Task: estimate the r2SCAN meta-GGA result for an O atom (bonded to 1 In and 2 Ga at 1.85 to 2.11 Å) in a-InGaZnO4 (low density, 5.24 g/cc) (quenched structure 8, no defects) (remark: such values missed their lab check; a learned potential made the glass).
Answer: C_Q(¹⁷O) 5.82 MHz and η (EFG) 0.34

Q: What does HSE06 on r²SCAN geometries give for an O atom (bonded to 1 In and 3 Zn at 1.93 to 2.22 Å) in amorphous In-Ga-Zn oxide (In:Ga:Zn = 3:1:2) (defect-free, quenched sample 6) (remark: such values missed their lab check; a learned potential made the glass)?
A: The C_Q(¹⁷O) is -2.45 MHz.

Task: estimate the HSE06 on r²SCAN geometries result for an O atom (bonded to 3 Ga; 3.11 Å from the defect) at an O vacancy holding two H (charge +2; as one H on metal and a hydroxyl; the missing O was bonded to 3 Ga; nearest metals Ga at 1.8 Å, Ga at 1.8 Å, Ga at 2.6 Å, Ga at 3.1 Å and Ga at 3.5 Å) in amorphous Ga2O3 (remark: such values missed their lab check; a learned potential made the glass).
Answer: C_Q(¹⁷O) 5.49 MHz

Task: estimate the r2SCAN meta-GGA result for an O atom (of a hydroxyl; neighbours Zn at 1.97 Å (which has 4 O), Zn at 1.98 Å (4 O), Zn at 2.26 Å (4 O); H at 0.973 Å; 0.97 Å from the defect) at interstitial H (charge -1; as a hydroxyl; nearest metals Zn at 2.5 Å, Ga at 2.6 Å, Zn at 2.6 Å, Zn at 2.6 Å and Zn at 2.6 Å) in non-crystalline Ga-Zn oxide of metal composition Ga:Zn = 1:1 (remark: such values missed their lab check; a learned potential made the glass; it may ionize in a larger cell; metals trap two of the electrons, and in HSE06 such forms are almost never as stable as charge +1; includes a lasting rearrangement of the glass).
Answer: C_Q(¹⁷O) -5.74 MHz and η (EFG) 0.67

Task: estimate the r2SCAN meta-GGA result for an O atom (bonded to 3 In and 1 Ga; 3.91 Å from the defect) at an O vacancy (charge +2; the missing O was bonded to 4 In; nearest metals In at 2.3 Å, In at 2.3 Å, In at 2.5 Å, In at 3.0 Å and In at 3.2 Å) in non-crystalline In-Ga oxide of metal composition In:Ga = 3:1 (remark: such values missed their lab check; a learned potential made the glass; includes a lasting rearrangement of the glass).
Answer: C_Q(¹⁷O) 2.39 MHz and η (EFG) 0.63

Q: What does LAK on r²SCAN geometries give for an O atom (bonded to 1 In, 1 Ga and 2 Zn; 2.52 Å from the defect) at an O vacancy holding two H (charge +2; as one H on metal and a hydroxyl; the missing O was bonded to 1 Ga and 3 Zn; nearest metals Ga at 1.7 Å, Zn at 2.0 Å, Zn at 2.1 Å, Zn at 2.4 Å and Ga at 3.3 Å) in amorphous multicomponent oxide with In, Ga and Zn cations in a mole ratio of 1:3:6 (remark: such values missed their lab check; a learned potential made the glass; includes a lasting rearrangement of the glass)?
A: The C_Q(¹⁷O) is 3.66 MHz.

Q: What does r2SCAN meta-GGA give for an O atom (bonded to 1 Ga and 2 Zn; to 1 In, 1 Ga and 2 Zn without the defect; 2.75 Å from the defect) at an O vacancy (charge 0; the missing O was bonded to 2 In and 2 Zn; nearest metals In at 1.8 Å, In at 2.2 Å, Zn at 2.4 Å, Zn at 3.0 Å and Zn at 3.4 Å) in amorphous In-Ga-Zn oxide (In:Ga:Zn = 1:1:4) (remark: such values missed their lab check; a learned potential made the glass; it may ionize in a larger cell; the sign means little, as η is near 1)?
A: The C_Q(¹⁷O) is 3.53 MHz and the η (EFG) is 0.91.

Task: estimate the r²SCAN with semicore states result for an O atom (bonded to 1 In, 1 Ga and 1 Zn at 1.82 to 2.20 Å) in amorphous multicomponent oxide with In, Ga and Zn cations in a mole ratio of 2:2:1 (quenched structure 1, no defects) (remark: such values missed their lab check; a learned potential made the glass).
Answer: C_Q(¹⁷O) -3.53 MHz

Task: estimate the r²SCAN with semicore states result for an O atom (bonded to 1 In, 1 Ga and 1 Zn at 1.81 to 2.05 Å) in amorphous multicomponent oxide with In, Ga and Zn cations in a mole ratio of 3:1:1 (quenched structure 2, no defects) (remark: such values missed their lab check; a learned potential made the glass).
Answer: C_Q(¹⁷O) 4.04 MHz

Task: estimate the LAK on r²SCAN geometries result for an O atom (bonded to 1 In, 1 Ga and 2 Zn; 3.96 Å from the defect) at interstitial H (charge +1; as a hydroxyl; nearest metals In at 2.5 Å, In at 2.6 Å, Zn at 2.7 Å, In at 2.8 Å and Zn at 2.8 Å) in amorphous In-Ga-Zn oxide (In:Ga:Zn = 1:1:2) (remark: such values missed their lab check; a learned potential made the glass).
Answer: C_Q(¹⁷O) 2.54 MHz

Q: What does LAK on r²SCAN geometries give for an O atom (bonded to 2 In and 1 Zn; 2.92 Å from the defect) at an O vacancy holding two H (charge +2; as one H on metal and a hydroxyl; the missing O was bonded to 1 Ga and 3 Zn; nearest metals Zn at 1.8 Å, Zn at 1.9 Å, Zn at 2.1 Å, Ga at 2.4 Å and In at 3.4 Å) in amorphous multicomponent oxide with In, Ga and Zn cations in a mole ratio of 1:2:1 (remark: such values missed their lab check; a learned potential made the glass)?
A: The C_Q(¹⁷O) is 5.35 MHz.

Q: What does LAK on r²SCAN geometries give for an O atom (bonded to 3 In; 3.66 Å from the defect) at interstitial H (charge -1; as a hydroxyl; nearest metals In at 2.5 Å, In at 2.6 Å, In at 2.8 Å, In at 2.8 Å and Zn at 3.4 Å) in amorphous multicomponent oxide with In, Ga and Zn cations in a mole ratio of 10:1:1 (remark: such values missed their lab check; a learned potential made the glass; it may ionize in a larger cell; metals trap two of the electrons, and in HSE06 such forms are almost never as stable as charge +1)?
A: The C_Q(¹⁷O) is 4.38 MHz.

Task: estimate the HSE06 on r²SCAN geometries result for an O atom (bonded to 3 In and 1 Zn; 3.01 Å from the defect) at interstitial H (charge +1; as a hydroxyl; nearest metals Zn at 2.6 Å, In at 2.8 Å, Zn at 2.8 Å, In at 2.9 Å and Ga at 3.0 Å) in amorphous multicomponent oxide with In, Ga and Zn cations in a mole ratio of 5:1:3 (remark: such values missed their lab check; a learned potential made the glass; includes a lasting rearrangement of the glass).
Answer: C_Q(¹⁷O) 3.43 MHz